{"formula": "TaRu3", "sg": "Pm-3m, #221", "case": "(111) surface plane, film thickness 4.5 Å", "xc": "DFT-PBEsol", "nearest-neighbor distance averaged over all atoms [Å]": 2.559, "slab thickness between the outermost nuclei [Å]": 2.064, "shortest interatomic contact [Å]": 2.559}
{"formula": "CuZnAsBr", "sg": "R3m, #160", "case": "sheet, number of layers: 2", "xc": "PBE+D3(BJ)", "nearest-neighbor distance averaged over all atoms [Å]": 2.420, "distance between the outermost atomic planes [Å]": 10.84, "average spacing between adjacent layers [Å]": 7.010}